HSE06 hybrid DFT run on β-Si3N4, Ta_i, charge +2, spin 3/2, about S6 symmetry, nucleus: Ta with 6 N at 2.37 Å, part of the defect and with the most spin (remark: transition-metal guests' couplings missed their lab check; much of the isotropic part may be the PAW potential's error; the PAW potential made test molecules' isotropic parts too large; the orbital term is left out, and may be large; the isotropic part lacks core polarization; in a test radical the isotropic part was over 25% off the all-electron value) finished: A(¹⁸¹Ta) principal component (smallest in magnitude) = 225 MHz, tantalum-181 hyperfine A-tensor principal value of intermediate magnitude = 225 MHz, tantalum-181 principal hyperfine parameter of greatest magnitude = 225 MHz
HSE06 hybrid DFT run on Si, Ta_i, charge +1, spin 1, about C3v symmetry, nucleus: Ta with 10 Si at 2.44 to 2.81 Å, part of the defect and with the most spin (remark: transition-metal guests' couplings missed their lab check; the ground state is unsure; sensitive to the k-mesh; much of the isotropic part may be the PAW potential's error; the PAW potential made test molecules' isotropic parts too large; the orbital term is left out, and may be large; the isotropic part lacks core polarization; in a test radical the isotropic part was over 25% off the all-electron value) finished: A(¹⁸¹Ta) principal component (smallest in magnitude) = -75.7 MHz, tantalum-181 hyperfine A-tensor principal value of intermediate magnitude = -75.7 MHz, tantalum-181 principal hyperfine parameter of greatest magnitude = -112 MHz